DFT results

[RPBE//r2SCAN+rVV10] Mo(110) whose terrace holds 0.9 Cl atoms per nm², etch step *MoOCl3 + *Cl → MoOCl4(g) (the Mo is an adatom, and takes Cl from the terrace), 1.12 nm² cell (remark: not checked against measurements): reaction energy (to the separated products) = 4.68 eV, reaction energy (to the adsorbed product in its lowest form found) = 0.81 eV, desorption energy of the gaseous product (from its lowest adsorbed form found) = 3.87 eV
[RPBE//rev-vdW-DF2] the reaction acac* + CH3CH2OH* → Hacac* + CH3CH2O* on Rh(111), Hacac: acetylacetone (enol), acac: acetylacetonate (remark: not checked against measurements): reaction energy (each species adsorbed separately) = 0.04 eV
[r2SCAN+rVV10//rev-vdW-DF2] the reaction SiH2* → SiH* + H* on Si/Ti-terminated C54-TiSi2(131) (axes a < b < c) (remark: not checked against measurements): reaction energy (each species adsorbed separately) = 0.13 eV
[rev-vdW-DF2//r2SCAN+rVV10] bare Ru(0001) slab, reaction Hf(NO3)4 → Hf(NO3)4* (between the inhibitors) at a full inhibitor layer of acetylacetone (enol) (bound by Hacac → C5H7O2* + ½ H2; 2.5 per nm²), 1.57 nm² cell (remark: not checked against measurements; other bonds change too; the inhibitors move aside, over an unknown barrier): reaction energy (from the separated reactants to the adsorbed products) = -3.27 eV
[optB88-vdW//rev-vdW-DF2] reaction H2* → 2 H* on Ru/Si-terminated CsCl-type RuSi(110) (remark: not checked against measurements): reaction energy (each species adsorbed separately) = -0.12 eV
[optB88-vdW//rev-vdW-DF2] reaction Rh(acac)(CO)* → Rh(CO)* + acac* on Al/Rh-terminated RhAl(110), acac: acetylacetonate (remark: this method puts whole depositions too far uphill): reaction energy (each species adsorbed separately) = 0.27 eV
[rev-vdW-DF2] *CH3OH → *CH3O + *H on Mo3Si(110) (Si-terminated) (remark: not checked against measurements): reaction energy (each species adsorbed separately) = -0.31 eV
[rev-vdW-DF2//r2SCAN+rVV10] methylated amorphous SiO2 (a model of SiOCH), with 2.8 Si-CH3 and 1.4 OH per nm², reaction C-H* + RuO4 → C-(RuO4·H)* at a full inhibitor layer of (dimethylamino)dimethyl(octyl)silane (bound by SiMe2(nOct)(NMe2) + H* → SiC10H23* + C2H7N; 0.7 per nm²), 1.45 nm² cell (remark: not checked against measurements; one patch of a glass that a learned potential made; the slab may have a lower form): reaction energy (from the separated reactants to the adsorbed products) = -0.64 eV
[RPBE//rev-vdW-DF2] the reaction C2H4* → CH2CH* + H* on Si-terminated ZrSi2(021) (axes c < a < b) (remark: not checked against measurements): reaction energy (each species adsorbed separately) = -0.27 eV
[RPBE//r2SCAN+rVV10] W (110) surface, no adsorbates, etch step ClF3(g) → Cl (on 3 W) + F (on 1 W) + 2 F (each on 2 W) (ClF3 breaking its Cl-F bond), 1.13 nm² cell (remark: not checked against measurements): reaction energy (from the separated reactants to the product) = -10.76 eV
[rev-vdW-DF2] reaction Mo(CH3NCH2)(N(CH3)2)* → Mo(N(CH3)2)* + CH3NCH2* on Si-terminated hexagonal MoSi2(10-11) (remark: this method puts whole depositions too far uphill): reaction energy (each species adsorbed separately) = -0.33 eV
[rev-vdW-DF2] the reaction NiCl2* + SiI3* → NiCl* + SiClI3* on Ni/Si-terminated NiSi(111) (remark: this method puts whole depositions too far uphill): reaction energy (each species adsorbed separately) = 1.02 eV